r2SCAN meta-GGA run on MoTi3V (space group C2/m) finished: density of states at the Fermi level = 1.11 per eV per atom
r2SCAN meta-GGA run on TiPd5Au6 (space group Cmmm) finished: density of states at the Fermi level = 0.45 per eV per atom
r2SCAN meta-GGA run on CSeY4 (space group C2/c) finished: density of states at the Fermi level = 0.55 per eV per atom
r2SCAN+rVV10 run on BaCaLa2Se4 (space group P2/m) finished: density of states at the Fermi level = 0.44 per eV per atom
r2SCAN meta-GGA run on Au4CuPd2 (space group C2/m) finished: density of states at the Fermi level = 0.27 per eV per atom
r2SCAN meta-GGA run on Ti5NiZn4 (space group P4/mmm) finished: density of states at the Fermi level = 0.69 per eV per atom
r2SCAN+U+rVV10 run on Cl6Cu2K2Tl (space group C2/m) finished: density of states at the Fermi level = 0.50 per eV per atom
r2SCAN meta-GGA run on Ba2Rh2Zn3 (space group C2/m) finished: density of states at the Fermi level = 0.51 per eV per atom